First-principles data

With DFT (r2SCAN), we obtain for tetragonal SmVO₄ (I4₁/amd) a distance to the next valence band of 0.02 eV.
Calculations on H7 Rb3 Si1 (P4/mbm) with DFT (r2SCAN) yield a distance to the next valence band of 0.05 eV.
With DFT (r2SCAN), we obtain for Ba2 O6 Pt1 Ti1 (Fm-3m) a distance to the next valence band of 0.00 eV.
With DFT (r2SCAN), we obtain for Na1 O5 Te1 V1 (P2₁/c) a distance to the next valence band of 0.00 eV.
Calculations on H1 I1 S1 Sn1 (C2/m) with r2SCAN+rVV10 yield a distance to the next valence band of 0.15 eV.
With r2SCAN+rVV10, we obtain for C₄H₁₅N₅O₅S (P-1) a distance to the next valence band of 0.00 eV.
Calculations on C₁₄H₁₈N₆ (P-1) with r2SCAN+rVV10 yield a distance to the next valence band of 0.16 eV.
With r2SCAN+rVV10, we obtain for C₁₂H₁₀Br₂Te (I4₁) a distance to the next valence band of 0.12 eV.
Calculations on Mg4 S6 Sn1 (Cc) with DFT (r2SCAN) yield a distance to the next valence band of 0.06 eV.
With r2SCAN+rVV10, we obtain for Br6 In1 Rb1 Sn1 (P312) a distance to the next valence band of 1.12 eV.
With r2SCAN+rVV10, we obtain for SnGe6Se8 (R-3) a distance to the next valence band of 0.08 eV.
Calculations on Na2AcIrH8 (P-3m1) with DFT (r2SCAN) yield a distance to the next valence band of 0.95 eV.
Calculations on Y3O2F5 (Pnma) with DFT (r2SCAN) yield a distance to the next valence band of 0.00 eV.
Calculations on Ca2 Ga2 O5 (Ima2) with DFT (r2SCAN) yield a distance to the next valence band of 0.38 eV.
Calculations on B3 Fr1 H12 Sr1 (P2₁2₁2) with DFT (r2SCAN) yield a distance to the next valence band of 0.00 eV.
Calculations on Cs3 Se4 Ta1 (Pnma) with r2SCAN+rVV10 yield a distance to the next valence band of 0.00 eV.
With r2SCAN+rVV10, we obtain for Bi3 Cl1 S4 (C2/m) a distance to the next valence band of 0.90 eV.
Calculations on Br2 O15 S4 (P1) with r2SCAN+rVV10 yield a distance to the next valence band of 0.18 eV.
Calculations on Ba1 Bi2 Sr2 (P-3m1) with r2SCAN+rVV10 yield a distance to the next valence band of 0.35 eV.
Calculations on Na2Tl3InBr6 (C2/m) with r2SCAN+rVV10 yield a distance to the next valence band of 1.09 eV.
With DFT (r2SCAN), we obtain for Ag2 F6 Sr1 Zn1 (P2₁/c) a distance to the next valence band of 0.00 eV.
With DFT (r2SCAN), we obtain for Ga3 La3 O12 Y2 (Ia-3d) a distance to the next valence band of 0.00 eV.
With DFT (r2SCAN), we obtain for CaSn3(P2O7)2 (P21/c) a distance to the next valence band of 0.00 eV.
Calculations on ErHBrCl (P-3m1) with r2SCAN+rVV10 yield a distance to the next valence band of 0.23 eV.